Calculated properties

When tetragonal Cs$_{2}$HgO$_{2}$ (I4/mmm) is calculated with r2SCAN+rVV10, the shear modulus is 10 GPa and the Young's modulus (Y) is 27 GPa. We ran r2SCAN+rVV10 on orthorhombic BaTeSe$_{3}$ (Pnma) and found that its shear modulus is 15 GPa and its Young's modulus (Y) is 41 GPa. When GeSe2 (I212121) is calculated with r2SCAN+rVV10, the shear modulus is 14 GPa and the Young's modulus (Y) is 36 GPa. As measured, GeSe2 (amorphous) has a shear modulus of 11 GPa and a Young's modulus of 27.5 GPa. When corundum-type indium oxide (R-3c) is calculated with r2SCAN, the shear modulus is 68 GPa and the Young's modulus (Y) is 182 GPa. As measured, In2O3 (phase not stated) has a Young's modulus of 160.03 GPa (film, 298 K, crystallised by plasma bombardment at -800 V bias, on glass, 30 nm indentation depth, nanoindentation). When tetragonal RbPtBi (I4/mmm) is calculated with r2SCAN+rVV10, the shear modulus is 7 GPa and the Young's modulus (Y) is 20 GPa. We ran r2SCAN on Co3PtCu2 (P-3m1) and found that its shear modulus is 71 GPa and its Young's modulus (Y) is 191 GPa. We ran r2SCAN on rhombohedral Zr$_{9}$SiAs$_{8}$ (R-3) and found that its shear modulus is 67 GPa and its Young's modulus (Y) is 170 GPa. When forsterite (magnesium orthosilicate) is calculated with r2SCAN, the shear modulus is 84 GPa and the Young's modulus (Y) is 208 GPa. In the lab, it shows a shear modulus of 81 GPa (forsterite) and a Young's modulus of 201 GPa (orthorhombic, polycrystal, 293 K, isotropic average from single-crystal data). We ran r2SCAN on tetragonal Ba$_{2}$SrH$_{4}$Cl$_{2}$ (I4/mmm) and found that its shear modulus is 22 GPa and its Young's modulus (Y) is 56 GPa. We ran r2SCAN on orthorhombic cadmium tellurate (Pbcn) and found that its shear modulus is 45 GPa and its Young's modulus (Y) is 119 GPa. We ran r2SCAN on cubic NiZnAs (P-43m) and found that its shear modulus is 49 GPa and its Young's modulus (Y) is 130 GPa. We ran r2SCAN+rVV10 on tetragonal Hf$_{2}$ZrGe$_{3}$Sb$_{2}$Te (P4/nmm) and found that its shear modulus is 60 GPa and its Young's modulus (Y) is 141 GPa. We ran r2SCAN on tetragonal Mg$_{7}$AlO$_{7}$ (P4/mmm) and found that its shear modulus is 106 GPa and its Young's modulus (Y) is 254 GPa. When monoclinic ordered Cs$_{2}$Mg$_{0.5}$Cd$_{2.5}$TeS$_{3}$ (P2$_{1}$) is calculated with r2SCAN+rVV10, the shear modulus is 11 GPa and the Young's modulus (Y) is 29 GPa. We ran r2SCAN on NaNbN2 (P21/c) and found that its shear modulus is 74 GPa and its Young's modulus (Y) is 168 GPa. When triclinic Mn$_{3}$In$_{3}$TiSbO$_{12}$ (P1) is calculated with r2SCAN+U, the shear modulus is 69 GPa and the Young's modulus (Y) is 181 GPa. We ran r2SCAN+rVV10 on Cs6SnO (C2/m) and found that its shear modulus is 1 GPa and its Young's modulus (Y) is 3 GPa. When monoclinic Ba$_{3}$Mo$_{2}$O$_{8}$ (C2) is calculated with r2SCAN+U, the shear modulus is 25 GPa and the Young's modulus (Y) is 65 GPa. When rhombohedral Ni$_{9}$Al$_{6}$Si$_{10}$ (R3m) is calculated with r2SCAN, the shear modulus is 88 GPa and the Young's modulus (Y) is 224 GPa. When monoclinic Ta$_{3}$GeSi$_{5}$ (C2) is calculated with r2SCAN, the shear modulus is 151 GPa and the Young's modulus (Y) is 359 GPa. When K3TlSnO2F4 (Aea2) is calculated with r2SCAN+rVV10, the shear modulus is 17 GPa and the Young's modulus (Y) is 46 GPa. When orthorhombic CoTi$_{2}$Ta$_{3}$O$_{12}$ (Cmmm) is calculated with r2SCAN, the shear modulus is 96 GPa and the Young's modulus (Y) is 250 GPa. When Hf7Pt8AlGe8 (F-43m) is calculated with r2SCAN, the shear modulus is 55 GPa and the Young's modulus (Y) is 149 GPa. When cubic WFeGe (F-43m) is calculated with r2SCAN+rVV10, the shear modulus is 121 GPa and the Young's modulus (Y) is 311 GPa. When hexagonal VW$_{3}$C$_{4}$ (P6$_{3}$/mmc) is calculated with PBEsol, the shear modulus is 252 GPa and the Young's modulus (Y) is 620 GPa. We ran r2SCAN+rVV10 on full-Heusler Fe$_{2}$TiSi and found that its shear modulus is 175 GPa and its Young's modulus (Y) is 427 GPa. We ran r2SCAN on triclinic bismuth oxide (P1) and found that its shear modulus is 32 GPa and its Young's modulus (Y) is 76 GPa. Measurements on Bi2O3 (β (tetragonal)) find a Young's modulus of 90 GPa (490 nm film on fused quartz, (021) oriented, nanoindentation). When trigonal Zr$_{2}$Rh$_{2}$N (P-3m1) is calculated with r2SCAN, the shear modulus is 64 GPa and the Young's modulus (Y) is 173 GPa. When YAlO3 (Pnma) is calculated with r2SCAN, the shear modulus is 125 GPa and the Young's modulus (Y) is 314 GPa. When monoclinic CaMgCd$_{2}$S$_{4}$ (Pc) is calculated with r2SCAN+rVV10, the shear modulus is 12 GPa and the Young's modulus (Y) is 33 GPa. When monoclinic Tl$_{2}$W$_{2}$O$_{7}$ (P2$_{1}$/c) is calculated with r2SCAN, the shear modulus is 26 GPa and the Young's modulus (Y) is 69 GPa. When rhombohedral Ba$_{3}$Ge$_{2}$O$_{4}$ (R-3m) is calculated with r2SCAN+rVV10, the shear modulus is 35 GPa and the Young's modulus (Y) is 91 GPa.